non-crystalline InGaZnO4 formed by cooling at 270 kelvin per picosecond, O atom (neighbours Ga at 1.92 Å (which has 5 O), Zn at 1.94 Å (4 O), Zn at 2.08 Å (5 O), In at 2.36 Å (6 O)), quenched, defect-free, sample ID 7, 1 eV broadening applied, energy calibrant: measured ZnO peak
functional: LAK with a full core hole on r²SCAN geometries
remark: such values missed their lab check; a learned potential made the glass
O K-edge XANES onset energy at σ = 0.25 Mb: 532.12 eV
intensity-weighted mean energy of the O K-edge absorption (528–548 eV): 538.68 eV
oxygen K-edge absorption peak energy (1st of 3 peaks): 533.9 eV
position of the 2nd of 3 oxygen K-edge absorption peaks: 539.4 eV
O K-edge photoabsorption peak location (no. 3 of 3): 542.1 eV